{"compound": "GaInO4Zn (11-20)", "space_group": "R3m", "system": "8.2 Å thick layer", "method": "LDA", "electron affinity [eV]": 4.87}
{"compound": "CdO5Se2 (001)", "space_group": "C2/c", "system": "7.8 Å thick layer", "method": "PBEsol", "electron affinity [eV]": 3.49}
{"compound": "BaCdFP (100)", "space_group": "P4/nmm", "system": "8.6 Å thick layer", "method": "PBEsol", "electron affinity [eV]": 2.55}
{"compound": "Al2N5Sc3 (010)", "space_group": "Immm", "system": "4.4 Å thick layer", "method": "LDA", "electron affinity [eV]": 3.18}
{"compound": "BaHfN2 (11-20)", "space_group": "R3m", "system": "3.6 Å thick layer", "method": "HSE06", "electron affinity [eV]": 1.80}
{"compound": "strontianite (SrCO3)", "space_group": "Pnma", "system": "(001) surface, 12.7 Å film", "method": "r2SCAN", "electron affinity [eV]": 0.35}
{"compound": "Bi2InSbTe6", "system": "S substitutional on Te (site 2 of 6) in a sheet, 1 out of 12", "method": "PBE", "remark": "doubtful", "electron affinity [eV]": 4.68}
{"compound": "CaSb2Zn2 (10-11)", "space_group": "P-3m1", "system": "10.4 Å thick layer", "method": "PBE", "electron affinity [eV]": 3.62}
{"compound": "GeO2", "system": "film with its surfaces parallel to the (001) planes, thickness t ≈ 9 Å", "method": "PBEsol", "electron affinity [eV]": 6.22}
{"compound": "Ge2S5Sc2", "space_group": "P-3m1", "system": "2D slab, layer count 1", "method": "vdW-DF-cx", "electron affinity [eV]": 4.92}
{"compound": "Mg4S5Zn (100)", "space_group": "C2/m", "system": "5.3 Å thick layer", "method": "r2SCAN", "electron affinity [eV]": 3.38}
{"compound": "MoSSe", "space_group": "Cm", "system": "2D slab, layer count 1", "method": "HSE06@PBE", "electron affinity [eV]": 3.68}